Relaxed structures from a DFT study of B on Ga's site at the Ga core of the perfect 60° dislocation in GaAs (F-43m)

They can include metastable forms and reference structures, such as a clean host or a free molecule. Learned potentials proposed many of the starting structures, and made any amorphous part.

The defect in the dipole's cell (As288BGa287, charge -1, net moment 1 μB), relaxed in r2SCAN:
576
Lattice="18.9511 -19.7375 -0.8986 22.6495 19.7375 0.508 0 0 16.0337" pbc="T T T"
As 24.828 -0.424 -0.235
As 23.021 -3.704 0.007
Ga 18.334 -2.886 -0.003
Ga 25.327 -2.861 0.006
Ga 23.185 -6.168 0.138
As 16.097 -3.765 0.085
As 20.636 -16.86 0.21
Ga 23.018 -16.029 0.207
As 23.188 -13.561 0.235
As 25.608 -10.275 0.229
Ga 20.929 -9.452 0.221
As 20.877 -6.991 0.161
As 27.961 -6.916 0.203
Ga 16.258 -6.209 0.223
As 30.346 -3.428 0.176
Ga 16.12 -16.034 0.266
As 16.278 -13.58 0.328
Ga 25.553 -12.767 0.252
Ga 18.58 -12.74 0.266
As 18.624 -10.285 0.266
Ga 27.954 -9.435 0.27
Ga 30.302 -5.981 0.275
Ga 14.041 -9.517 0.388
As 14 -7.086 0.39
Ga 11.646 -3.024 0.415
As 11.139 -0.649 0.381
As 11.752 -10.348 0.513
Ga 32.882 -2.732 0.492
Ga 9.476 -6.376 0.622
As 7.166 -7.063 0.728
As 9.472 -3.993 0.745
As 40.43 -0.436 0.664
As 33.525 -0.316 0.739
Ga 35.927 0.444 0.685
As 36.465 2.868 0.841
Ga 5.171 -2.863 0.878
Ga 1.197 0.441 1.049
B 32.098 3.972 1.048
Ga 34.393 6.97 0.964
As 5.707 -0.446 1.074
Ga 8.131 0.325 1.067
As 8.819 2.738 1.138
As 30.14 3.231 1.129
As 32.125 6.071 1.061
Ga 27.564 7.076 1.247
Ga 29.821 10.266 1.167
Ga 11.358 3.449 1.269
As 11.316 6.002 1.251
Ga 13.652 6.926 1.33
As 13.658 9.448 1.277
As 27.523 9.495 1.262
Ga 25.332 13.588 1.344
Ga 25.46 3.743 1.413
As 18.407 6.153 1.41
As 25.316 6.189 1.354
Ga 20.713 6.983 1.405
As 20.67 9.445 1.379
Ga 16.002 10.278 1.351
Ga 22.974 10.282 1.354
As 23.028 12.738 1.383
As 16.064 12.767 1.356
Ga 18.425 13.56 1.399
As 25.503 16.04 1.423
As 14.447 -0.546 1.546
As 16.257 2.834 1.465
As 23.223 2.862 1.504
Ga 18.56 3.687 1.493
As 18.626 16.023 1.46
Ga 20.998 16.865 1.47
As 21.367 -0.439 1.747
Ga 16.676 0.385 1.668
Ga 23.624 0.422 1.728
As 28.306 -0.305 1.754
As 19.522 -3.716 2.022
Ga 21.798 -2.879 1.981
Ga 30.312 0.955 1.988
As 26.621 -3.631 2.052
Ga 14.933 -2.933 2.071
Ga 28.971 -2.731 2.109
Ga 19.527 -16.023 2.225
Ga 22.04 -12.734 2.241
As 22.096 -10.267 2.227
Ga 24.427 -9.447 2.223
As 17.421 -7.014 2.227
As 24.397 -6.968 2.157
Ga 19.7 -6.17 2.156
Ga 26.726 -6.117 2.181
As 17.19 -16.882 2.26
As 19.709 -13.564 2.263
Ga 15.183 -12.726 2.345
As 29.12 -10.316 2.293
Ga 17.481 -9.459 2.274
As 31.478 -6.881 2.309
As 15.197 -10.295 2.375
Ga 12.869 -6.275 2.41
As 12.751 -3.861 2.397
Ga 10.636 -9.537 2.536
Ga 33.855 -6.111 2.457
As 34.02 -3.627 2.507
As 10.614 -7.137 2.596
Ga 36.456 -2.859 2.571
As 36.98 -0.431 2.682
Ga 39.354 0.42 2.677
Ga 32.583 0.784 2.744
Ga 6.078 -6.217 2.756
Ga 8.462 -3.099 2.792
As 33.061 3.199 2.754
Ga 35.398 3.804 2.82
As 6.161 -3.784 2.857
As 35.544 6.218 2.944
As 2.27 -0.415 3.048
As 9.049 -0.732 3.094
Ga 4.647 0.432 3.077
As 5.199 2.86 3.108
Ga 7.649 3.617 3.138
Ga 28.831 3.91 3.135
Ga 31.017 7.043 3.051
As 30.978 9.459 3.124
As 7.76 6.11 3.161
As 28.719 6.313 3.232
Ga 10.139 6.892 3.235
As 12.671 2.703 3.312
Ga 12.489 10.326 3.261
Ga 26.395 10.306 3.281
As 26.427 12.741 3.331
Ga 13.147 0.232 3.43
As 26.65 2.926 3.397
Ga 14.991 3.636 3.427
As 14.879 6.123 3.358
As 21.885 6.161 3.414
Ga 17.207 6.969 3.401
Ga 24.164 7.008 3.362
As 17.18 9.447 3.365
As 24.114 9.457 3.35
Ga 19.509 10.266 3.384
As 19.572 12.731 3.401
Ga 21.901 13.566 3.398
Ga 24.433 16.889 3.443
As 19.773 2.86 3.522
Ga 22.049 3.704 3.493
As 22.099 16.023 3.464
As 17.902 -0.445 3.719
Ga 20.162 0.412 3.711
Ga 27.06 0.508 3.712
As 24.834 -0.423 3.771
As 23.022 -3.703 4.014
Ga 18.338 -2.879 4.005
Ga 25.329 -2.861 4.013
Ga 23.185 -6.168 4.145
As 16.102 -3.754 4.093
As 20.636 -16.861 4.22
Ga 23.018 -16.029 4.217
As 23.188 -13.562 4.244
As 25.608 -10.275 4.237
Ga 20.927 -9.452 4.228
As 20.877 -6.99 4.168
As 27.962 -6.913 4.21
Ga 16.268 -6.194 4.231
As 30.345 -3.418 4.184
Ga 16.076 -16.033 4.259
As 16.27 -13.581 4.334
Ga 25.553 -12.767 4.26
Ga 18.576 -12.742 4.273
As 18.621 -10.285 4.273
Ga 27.954 -9.434 4.277
Ga 30.303 -5.976 4.281
Ga 14.068 -9.482 4.396
As 14.013 -7.06 4.398
Ga 11.646 -3.025 4.422
As 11.139 -0.651 4.393
As 11.785 -10.292 4.52
Ga 32.875 -2.696 4.491
Ga 9.477 -6.379 4.627
As 7.17 -7.077 4.726
As 40.427 -0.434 4.675
As 33.504 -0.259 4.72
Ga 35.913 0.455 4.69
As 9.473 -3.995 4.752
As 36.397 2.883 4.816
Ga 5.171 -2.862 4.887
Ga 32.136 3.97 4.942
Ga 34.443 7.04 4.97
As 5.707 -0.445 5.083
Ga 8.132 0.327 5.076
Ga 1.195 0.44 5.058
As 8.819 2.74 5.147
As 32.131 6.356 5.069
As 29.907 3.109 5.152
Ga 29.828 10.246 5.156
Ga 11.359 3.45 5.279
As 11.316 6.002 5.26
Ga 13.652 6.926 5.339
Ga 27.565 7.075 5.254
As 13.658 9.449 5.286
As 27.526 9.493 5.267
Ga 25.479 3.743 5.402
As 18.407 6.155 5.419
As 25.318 6.187 5.36
Ga 20.714 6.984 5.414
As 20.671 9.446 5.388
Ga 16.002 10.279 5.361
Ga 22.975 10.282 5.363
As 23.028 12.739 5.393
As 16.064 12.768 5.366
Ga 18.425 13.562 5.409
Ga 25.332 13.589 5.352
As 25.503 16.04 5.432
As 16.258 2.836 5.474
As 23.235 2.865 5.504
Ga 18.561 3.688 5.502
As 18.623 16.025 5.47
Ga 20.996 16.866 5.479
As 14.448 -0.543 5.554
Ga 16.678 0.387 5.677
Ga 23.628 0.424 5.734
As 21.37 -0.437 5.754
As 28.277 -0.353 5.771
As 19.524 -3.714 6.03
Ga 21.8 -2.878 5.989
Ga 30.281 0.891 6.048
As 26.608 -3.652 6.061
Ga 14.935 -2.929 6.08
Ga 28.955 -2.761 6.122
Ga 19.509 -16.024 6.225
Ga 22.035 -12.737 6.248
As 22.091 -10.27 6.235
Ga 24.423 -9.453 6.231
As 17.423 -7.013 6.235
As 24.391 -6.977 6.166
Ga 19.702 -6.169 6.165
Ga 26.718 -6.132 6.19
As 17.163 -16.876 6.256
As 19.704 -13.566 6.27
As 29.119 -10.315 6.301
Ga 17.484 -9.459 6.283
As 31.478 -6.877 6.316
Ga 15.178 -12.729 6.355
As 15.2 -10.294 6.384
Ga 12.872 -6.266 6.421
As 12.753 -3.854 6.407
Ga 10.642 -9.524 6.548
Ga 33.851 -6.097 6.46
As 34.012 -3.606 6.507
As 10.616 -7.126 6.607
Ga 36.45 -2.85 6.578
As 36.968 -0.42 6.687
Ga 39.344 0.424 6.685
Ga 6.082 -6.223 6.757
Ga 8.464 -3.101 6.799
Ga 32.572 0.743 6.79
As 6.163 -3.789 6.862
Ga 35.446 3.788 6.872
As 33.154 3.102 6.956
As 35.538 6.211 6.954
As 9.047 -0.732 7.103
As 2.266 -0.415 7.058
Ga 4.645 0.429 7.087
As 5.195 2.858 7.119
Ga 7.647 3.616 7.148
Ga 30.997 7.11 7.099
Ga 28.773 3.904 7.175
As 7.759 6.109 7.17
As 28.719 6.312 7.241
Ga 10.139 6.892 7.243
As 30.969 9.51 7.155
As 12.674 2.705 7.321
Ga 12.489 10.329 7.268
Ga 26.399 10.304 7.288
As 26.429 12.739 7.337
Ga 13.152 0.235 7.439
As 26.608 2.914 7.425
Ga 14.994 3.638 7.437
As 14.881 6.125 7.367
As 21.887 6.16 7.421
Ga 17.208 6.971 7.41
Ga 24.166 7.005 7.37
As 17.18 9.45 7.374
As 24.118 9.455 7.357
Ga 19.51 10.267 7.393
As 19.572 12.734 7.411
Ga 21.902 13.567 7.407
As 19.778 2.86 7.528
Ga 22.056 3.703 7.496
As 22.097 16.025 7.474
Ga 24.432 16.89 7.452
As 17.903 -0.444 7.727
Ga 20.164 0.412 7.718
Ga 27.049 0.497 7.725
As 24.825 -0.43 7.781
As 23.018 -3.708 8.023
Ga 18.34 -2.878 8.012
Ga 25.325 -2.868 8.022
As 16.103 -3.753 8.101
As 20.616 -16.858 8.228
Ga 23.006 -16.03 8.224
As 25.605 -10.278 8.245
Ga 20.927 -9.453 8.237
As 20.876 -6.992 8.177
As 27.959 -6.919 8.219
Ga 16.27 -6.194 8.239
Ga 23.183 -6.171 8.154
As 30.341 -3.43 8.197
Ga 16.103 -16.034 8.288
As 16.271 -13.58 8.345
As 23.184 -13.563 8.252
Ga 25.55 -12.769 8.268
Ga 18.575 -12.741 8.283
As 18.623 -10.285 8.283
Ga 27.952 -9.438 8.286
Ga 30.3 -5.982 8.292
Ga 14.07 -9.481 8.404
As 14.014 -7.059 8.407
Ga 11.648 -3.021 8.433
As 11.14 -0.647 8.396
As 11.787 -10.29 8.53
Ga 32.874 -2.72 8.517
Ga 9.478 -6.373 8.639
As 7.166 -7.056 8.744
As 40.417 -0.429 8.684
Ga 35.91 0.449 8.707
As 9.474 -3.991 8.762
As 33.503 -0.297 8.759
Ga 5.175 -2.871 8.896
As 36.443 2.872 8.861
Ga 32.133 3.968 9.035
Ga 34.445 7.042 8.981
As 5.706 -0.452 9.091
Ga 8.128 0.323 9.084
Ga 1.187 0.442 9.067
As 32.133 6.357 9.081
As 8.819 2.737 9.154
As 29.901 3.107 9.166
Ga 29.818 10.275 9.184
Ga 11.359 3.45 9.286
As 11.316 6.003 9.268
Ga 13.652 6.928 9.347
Ga 27.565 7.075 9.262
As 13.658 9.451 9.293
As 27.525 9.494 9.278
Ga 25.455 3.741 9.427
As 18.409 6.154 9.427
As 25.317 6.186 9.371
Ga 20.716 6.982 9.422
As 20.673 9.444 9.396
Ga 16 10.287 9.367
Ga 22.979 10.279 9.371
As 23.031 12.737 9.4
As 16.059 12.78 9.373
Ga 18.422 13.568 9.417
Ga 25.336 13.587 9.359
As 25.505 16.038 9.439
As 16.264 2.837 9.483
As 23.219 2.86 9.521
Ga 18.569 3.688 9.512
As 18.618 16.033 9.479
Ga 20.992 16.871 9.487
As 14.45 -0.543 9.563
Ga 16.68 0.388 9.686
Ga 23.622 0.419 9.744
As 21.366 -0.44 9.763
As 28.276 -0.357 9.78
As 19.522 -3.716 10.039
Ga 21.798 -2.881 9.998
As 26.606 -3.656 10.071
Ga 14.936 -2.928 10.088
Ga 28.952 -2.765 10.133
Ga 30.277 0.892 10.067
Ga 19.508 -16.025 10.247
As 22.091 -10.272 10.244
Ga 24.422 -9.455 10.24
As 17.422 -7.014 10.244
As 24.389 -6.979 10.175
Ga 19.7 -6.171 10.174
Ga 26.717 -6.135 10.199
As 17.161 -16.877 10.293
As 19.702 -13.567 10.28
Ga 22.034 -12.738 10.258
As 29.119 -10.317 10.309
Ga 17.483 -9.46 10.293
As 31.477 -6.88 10.327
Ga 15.177 -12.73 10.365
As 15.199 -10.296 10.393
Ga 12.873 -6.267 10.429
As 12.754 -3.854 10.415
Ga 33.851 -6.1 10.478
As 34.01 -3.61 10.536
Ga 10.642 -9.525 10.558
As 10.617 -7.127 10.616
Ga 36.447 -2.85 10.593
As 36.959 -0.419 10.71
Ga 39.338 0.424 10.7
Ga 6.082 -6.226 10.782
Ga 8.463 -3.101 10.81
Ga 32.567 0.744 10.815
As 6.163 -3.791 10.878
Ga 35.441 3.786 10.892
As 33.15 3.101 11.047
As 35.537 6.21 10.965
As 9.047 -0.733 11.11
As 2.267 -0.416 11.061
Ga 4.645 0.43 11.092
As 5.196 2.858 11.12
Ga 30.996 7.11 11.108
Ga 7.647 3.616 11.152
Ga 28.772 3.905 11.186
As 7.759 6.109 11.178
As 28.718 6.312 11.249
As 30.969 9.51 11.167
As 12.673 2.704 11.328
Ga 10.139 6.891 11.251
Ga 12.488 10.327 11.278
Ga 26.398 10.307 11.299
As 26.428 12.741 11.348
Ga 13.15 0.233 11.447
As 26.608 2.913 11.438
Ga 14.993 3.637 11.443
As 14.88 6.124 11.374
As 21.888 6.159 11.432
Ga 17.208 6.97 11.416
Ga 24.167 7.003 11.381
As 17.18 9.449 11.378
As 24.118 9.454 11.368
Ga 19.51 10.267 11.398
As 19.572 12.733 11.415
Ga 21.902 13.566 11.412
As 19.782 2.86 11.544
Ga 22.061 3.703 11.519
As 22.098 16.024 11.477
Ga 24.433 16.889 11.458
As 17.903 -0.445 11.737
Ga 20.163 0.411 11.729
Ga 27.048 0.494 11.733
As 24.823 -0.432 11.791
As 23.017 -3.709 12.032
Ga 18.339 -2.879 12.022
Ga 25.323 -2.87 12.031
As 16.103 -3.755 12.11
As 20.637 -16.862 12.233
Ga 23.018 -16.03 12.23
Ga 20.925 -9.455 12.247
As 20.874 -6.994 12.186
As 27.959 -6.919 12.228
Ga 16.269 -6.195 12.248
Ga 23.181 -6.173 12.163
As 30.341 -3.429 12.206
Ga 16.07 -16.035 12.319
As 23.187 -13.563 12.26
Ga 25.552 -12.769 12.276
Ga 18.573 -12.744 12.292
As 18.62 -10.288 12.293
As 25.607 -10.277 12.254
Ga 27.953 -9.438 12.295
Ga 30.301 -5.982 12.301
As 16.268 -13.583 12.356
Ga 14.068 -9.483 12.412
As 14.013 -7.061 12.416
Ga 11.647 -3.025 12.441
As 11.14 -0.65 12.406
As 11.786 -10.293 12.539
Ga 32.87 -2.698 12.542
Ga 9.477 -6.378 12.65
As 40.428 -0.435 12.687
Ga 35.893 0.457 12.727
As 7.171 -7.079 12.763
As 9.473 -3.995 12.771
As 33.479 -0.257 12.813
Ga 5.171 -2.863 12.904
As 36.39 2.883 12.911
Ga 34.442 7.039 12.992
As 5.705 -0.446 13.099
Ga 8.13 0.325 13.091
Ga 1.195 0.44 13.073
Ga 32.127 3.973 13.132
As 32.129 6.359 13.092
As 8.818 2.738 13.162
As 29.897 3.106 13.178
Ga 29.83 10.242 13.214
Ga 11.358 3.45 13.294
As 11.316 6.002 13.276
Ga 27.561 7.081 13.267
As 13.658 9.448 13.302
As 27.525 9.497 13.288
As 18.407 6.154 13.434
As 25.319 6.185 13.382
Ga 13.652 6.926 13.355
Ga 20.714 6.983 13.431
As 20.671 9.445 13.403
Ga 16.002 10.277 13.375
Ga 22.975 10.281 13.378
As 23.028 12.738 13.407
As 16.065 12.766 13.38
Ga 18.425 13.561 13.423
Ga 25.332 13.588 13.369
As 25.503 16.039 13.447
As 16.258 2.834 13.491
As 23.245 2.865 13.542
Ga 18.561 3.687 13.519
Ga 25.492 3.74 13.459
As 18.625 16.025 13.483
Ga 20.997 16.866 13.493
As 14.447 -0.546 13.571
Ga 16.677 0.385 13.694
As 21.368 -0.438 13.773
As 28.272 -0.361 13.787
Ga 23.625 0.422 13.754
As 19.522 -3.716 14.048
Ga 21.799 -2.88 14.007
As 26.605 -3.655 14.079
Ga 14.933 -2.933 14.097
Ga 28.951 -2.768 14.138
Ga 30.265 0.894 14.092
Ga 19.529 -16.024 14.245
Ga 24.423 -9.454 14.248
As 24.39 -6.978 14.183
Ga 19.7 -6.171 14.183
Ga 26.717 -6.134 14.207
As 17.192 -16.884 14.284
As 19.708 -13.566 14.287
Ga 22.038 -12.737 14.265
As 22.093 -10.27 14.252
As 29.119 -10.316 14.318
Ga 17.48 -9.461 14.303
As 17.421 -7.016 14.253
As 31.478 -6.882 14.335
Ga 15.178 -12.731 14.374
As 15.195 -10.299 14.402
Ga 12.869 -6.274 14.439
As 12.751 -3.86 14.425
Ga 33.855 -6.113 14.479
As 34.024 -3.63 14.53
Ga 10.638 -9.534 14.569
As 10.614 -7.135 14.626
Ga 36.458 -2.859 14.596
As 36.98 -0.43 14.702
Ga 39.354 0.418 14.702
Ga 6.079 -6.218 14.782
Ga 8.462 -3.1 14.817
As 6.161 -3.785 14.882
Ga 32.538 0.81 14.891
Ga 35.367 3.796 14.953
As 35.537 6.212 14.976
As 9.047 -0.732 15.118
As 2.269 -0.415 15.072
Ga 4.647 0.432 15.102
As 5.199 2.86 15.132
Ga 7.649 3.616 15.162
Ga 28.836 3.923 15.227
As 7.759 6.109 15.186
Ga 31.018 7.042 15.158
As 30.982 9.457 15.201
As 12.671 2.704 15.336
As 33.03 3.206 15.265
As 28.712 6.324 15.253
Ga 10.139 6.891 15.26
Ga 12.489 10.326 15.286
Ga 26.395 10.305 15.309
As 14.879 6.123 15.383
As 21.885 6.159 15.439
Ga 17.207 6.969 15.425
Ga 24.164 7.007 15.388
As 17.18 9.447 15.388
As 24.113 9.456 15.375
Ga 19.509 10.266 15.408
As 19.572 12.731 15.425
As 26.427 12.741 15.356
Ga 21.901 13.566 15.422
Ga 13.149 0.233 15.455
As 19.773 2.857 15.547
As 26.665 2.925 15.477
Ga 14.991 3.636 15.452
Ga 22.05 3.702 15.52
As 22.098 16.023 15.487
Ga 24.433 16.889 15.467
As 17.899 -0.45 15.745
Ga 20.16 0.409 15.737
Ga 27.052 0.501 15.743
